Computed values

Formula & Case & Theory & Bader charge of the reacting Si atom in the activated complex [e] & Bader charge of the reacting O atom in the activated complex [e] & Bader charge of the reacting F atom in the activated complex [e] \\
\hline
F-covered α-cristobalite SiO$_2$(101), 4.9 F per nm² & etch step (*O)2SiF2 + F(g) → (*O)SiF3 + *O• (F• breaking the Si-O back bond, from the Si side; once the site has reacted with 1 HF), 1.63 nm² surface cell & r2SCAN+rVV10 & 3.39 & -1.41 & -0.32 \\